First-principles data

crystal & system & theory & remark & initial-state O 1s core-level binding energy shift relative to the O average in the defect-free film [eV] & initial-state chemical shift of the O 1s XPS binding energy from the same atom's defect-free value [eV] \\
\hline
amorphous indium gallium zinc oxide with an atomic ratio of In:Ga:Zn = 1:3:2 & O atom (bonded to 2 Ga and 1 Zn; 3.98 Å from the defect) at an O vacancy holding two H (charge +2; as one H on metal and a hydroxyl; the missing O was bonded to 1 Ga and 3 Zn; nearest metals Zn at 1.8 Å, Zn at 1.9 Å, Ga at 2.2 Å, Zn at 2.9 Å and Ga at 3.3 Å) & DFT-r2SCAN & not checked against measurements; a learned potential made the glass; without the cell's charged background, about 0.2 eV higher per unit of positive charge; with the core hole its sign may differ & 0.31 & 0.08 \\
amorphous ternary oxide containing indium and zinc in a mole ratio of 2 to 1 & O atom (bonded to 1 In and 2 Zn; 2.92 Å from the defect) at interstitial H (charge -1; as a hydroxyl; nearest metals Zn at 2.5 Å, Zn at 2.6 Å, Zn at 2.6 Å, In at 2.7 Å and In at 2.8 Å) & DFT-r2SCAN & not checked against measurements; a learned potential made the glass; it may ionize in a larger cell; metals trap two of the electrons, and in HSE06 such forms are almost never as stable as charge +1; without the cell's charged background, about 0.2 eV higher per unit of positive charge; with the core hole its sign may differ & -0.23 & -0.28 \\
amorphous In-Ga oxide (In:Ga = 1:2) & O atom (bonded to 3 In and 1 Ga; 2.80 Å from the defect) at an O vacancy (charge +2; the missing O was bonded to 2 In and 2 Ga; nearest metals In at 2.0 Å, Ga at 2.3 Å, Ga at 2.4 Å, In at 2.5 Å and In at 3.5 Å) & DFT-r2SCAN & not checked against measurements; a learned potential made the glass; without the cell's charged background, about 0.2 eV higher per unit of positive charge; with the core hole its sign may differ & 0.24 & 0.23 \\
amorphous ternary oxide containing indium and gallium in a mole ratio of 2 to 1 & O atom (bonded to 4 In; to 4 In and 1 Ga without the defect; 2.68 Å from the defect) at an O vacancy holding two H (charge +2; as one H on metal and a hydroxyl; the missing O was bonded to 1 In and 2 Ga; nearest metals Ga at 2.0 Å, Ga at 2.1 Å, In at 2.4 Å, In at 3.0 Å and Ga at 3.7 Å) & DFT-r2SCAN & not checked against measurements; a learned potential made the glass; without the cell's charged background, about 0.2 eV higher per unit of positive charge; with the core hole its sign may differ & -0.19 & 0.24 \\